According to HSE06 ΔSCF on r²SCAN geometries, the Be-In pair (Be_Ga–In_Ga) in β-Ga2O3 [C2/m, no. 12] (charge -1, on the Ga site with 4 O at 1.84 to 1.87 Å and the Ga site with 6 O at 1.94 to 2.07 Å, atom: Be with 4 O at 1.65 to 1.80 Å, part of the defect) (remark: such values missed their lab check, which had only other elements) has a Be 1s XPS chemical shift vs. Be on the Ga site (q = -1) of -0.07 eV.
At the PBEsol ΔSCF on r²SCAN+rVV10 geometries level, a Cl atom (in Cl3Si; bonded to Si; one of 3 alike) of the adsorbed product of the step Si-H* + SiCl4 → Si-SiCl3* + HCl on hydrogen-passivated Si0.5Ge0.5(100)-2×1 surface (one H on each dimer atom) (0.82 nm⁻² coverage) (remark: its lab check passed, but had no case like this; one random arrangement of the alloy; the product may have lower forms) shows a binding energy Eb of the chlorine 2p3/2 level with respect to the vacuum level of the surface without adsorbates (calibrated to one measured line) of 204.35 eV.
According to HSE06, the Y-Zr pair (Y_Al–Zr_Al) in alpha-Al2O3 (charge 0, spin 1/2, about C3 symmetry, nucleus: O with 4 Al at 1.86 to 1.99 Å, 3.39 Å from the atom with the most spin, mean of 3 alike) has an isotropic hyperfine parameter a for ¹⁷O of -2.48 MHz, an anisotropic ¹⁷O hyperfine coupling constant b (A∥ = a + 2b) of -0.53 MHz, an electric quadrupole interaction constant eQV_zz/h of O-17 of 2.22 MHz, an asymmetry parameter η of 0.43, a N↑ − N↓ in the atom's Voronoi cell of 0.008 electrons and a site-projected net spin of p character (PAW sphere) of 0.001 electrons.
At the optB88-vdW//rev-vdW-DF2 level, the reaction Cu(P(CH3)3)(acac)* → Cu(acac)* + P(CH3)3* on Al-terminated θ-CuAl2(001) precovered with 15.9 Al per nm² (1.83 nm² cell, acac: acetylacetonate) (remark: the same calculation in rev-vdW-DF2 missed its lab check on clean surfaces' barriers; the clean surface was searched harder than the layer; it binds differently on the clean surface; the clean surface's value is doubtful) shows a change in transition-state energy from the clean surface, with both energies relative to the gas of 0.79 eV.
According to r²SCAN+rVV10, the band of the symmetric C-H stretch of CH2 bonded to C and Mo (one mode per cell) at the reacting site after the step O-MoCl4* + AlEt3 → O-MoEtCl3* + AlEt2Cl (earlier: MoCl5 binds at O-H and loses Cl as HCl) on α-cristobalite SiO2(101) with 4.9 single silanols per nm² (1.6 nm² cell) (remark: not checked against measurements; the product may have lower forms) has a per-cell infrared absorption intensity for light polarized normal to the surface of 2.2 km/mol.
According to rev-vdW-DF2, a H2 adsorbate on Al-terminated Al3Ta(110) bearing 15.8 Ta atoms nm⁻² (lateral cell area: 1.4 nm²) (remark: an adsorbed state may be short-lived; it may split as it lands) has a shortest H-Ta distance (adsorbate H, surface Ta) of 2.07 Å and an intra-adsorbate H–H bond length of 0.81 Å.
At the optB88-vdW//rev-vdW-DF2 level, atomic Cl adsorbed on Ni-terminated δ-Ni2Si(100) (axes b < a < c) precovered with 5.7 CO per nm² (lateral cell area: 1.05 nm²) (remark: the same calculation in rev-vdW-DF2 missed its lab check on clean surfaces) shows an adsorption energy E_ads (negative = bound) of -3.21 eV and a ΔE_ads relative to the clean surface (positive = weaker adsorption) of 0.30 eV.
According to CCSD(T)//ωB97X-D3(BJ), the gas-phase addition WOF4 + H2S → W(OH)(SH)F4 (remark: not checked against measurements; its basis overbinds saddles with such heavy atoms, so the barrier is probably too low) has a singlet TS enthalpy relative to isolated reactants (T = 298 K) of 117.0 kJ/mol.
According to PBEsol on HSE06 geometries, the Al-W pair (Al_Hf–W_Hf) in HfZrO4 [Pc, no. 7] (polar orthorhombic phase, Hf and Zr in alternate (001) planes, charge -2, spin 3/2, about C1 symmetry, nucleus: W with 6 O at 2.07 to 2.17 Å, part of the defect and with the most spin) (remark: transition-metal guests' couplings missed their lab check; much of the isotropic part may be the PAW potential's error; the PAW potential made test molecules' isotropic parts too large; the orbital term is left out, and may be large; the isotropic part lacks core polarization) has a tungsten-183 isotropic HFCC of -72.6 MHz.
At the PBEsol on HSE06 geometries level, Al on Ga's site next to B on Ga's site in wurtzite GaN [P63mc] (charge +1, spin 1/2, about Cs symmetry, nucleus: Ga with 4 N at 1.93 to 1.95 Å, 1.94 Å from the atom with the most spin, mean of 2 alike) shows an e²qQ/h for ⁶⁹Ga of 11.0 MHz and a N↑ − N↓ in the atom's Voronoi cell of -0.002 electrons.
At the HSE06 level, Al on Y's site in cubic Y2O3 [Ia-3] (charge +2, spin 1, on the Y site with 6 O at a mean 2.28 Å, about C2 symmetry, nucleus: Y with 6 O at 2.22 to 2.48 Å, 2.34 Å from the atom with the most spin, mean of 2 alike) shows a N↑ − N↓ in the atom's Voronoi cell of -0.007 electrons, a s-projected spin magnetization within the atom's PAW sphere of -0.001 electrons, a site-projected net spin of p character (PAW sphere) of -0.005 electrons and an atomic d spin population ρd (PAW sphere) of -0.007 electrons.
According to HSE06, the O-Si pair (O_As–Si_Ga) in zinc-blende GaAs (charge -1, spin 1/2, about Cs symmetry, nucleus: As with 4 Ga at 2.44 to 2.68 Å, 2.68 Å from the atom with the most spin, mean of 2 alike) (remark: this charge is never the stable one; the isotropic part lacks core polarization; in a test radical the isotropic part was over 25% off the all-electron value) has a smallest-magnitude principal value of the ⁷⁵As hyperfine tensor of 285 MHz, an arsenic-75 hyperfine tensor eigenvalue with the middle absolute value of 290 MHz and a ⁷⁵As principal hyperfine coupling constant of largest magnitude of 321 MHz.